{"formula": "NiAl", "sg": "#221", "case": "brittle cleavage along a (110) sheet of Cu solutes occupying Ni lattice sites, areal density of Cu 2.16 per nm² (1 every 4 planar primitive cells), neutral cell, cut across a 2.02 Å interlayer gap, mixed Ni/Al termination on each face", "xc": "PBEsol on rescaled r2SCAN geometries", "remark": "not checked against measurements", "change in relaxed work of separation per Cu atom (bulk-to-surface segregation energy, negative if embrittling) [eV]": -0.37, "relaxed (W_sep − W_sep,pure)/W_sep,pure [%]": -3.6, "relaxed cleavage energy (sum over both faces) [J m⁻²]": 3.49}